Simulation summary

r2SCAN predicts that PdTa$_{2}$S$_{3}$Se$_{3}$ in #8 has a density of states within about 0.2 eV of the Fermi level of 0.132 states/eV per atom.

r2SCAN predicts that L12 Fe$_{3}$Pd in #221 has a density of states within about 0.2 eV of the Fermi level of 0.971 states/eV per atom, a mean Fermi velocity of 3.141 10⁵ m/s, a spin polarisation near the Fermi level of -74.93 % and a largest spin moment on one atom of 3.036 μB.

LDA gives the (110) surface of FePt2Ni in Pmmm (8.6 Å film) a density of states within about 0.2 eV of the Fermi level of 1.222 states/eV per atom, a spin polarisation near the Fermi level of -30.97 % and a largest spin moment on one atom of 3.010 μB.

PBE predicts that a (11$\bar{2}$0)-oriented surface of ScTaC$_{2}$ in #166 (7.9 Å thick) has a density of states within about 0.2 eV of the Fermi level of 0.345 states/eV per atom.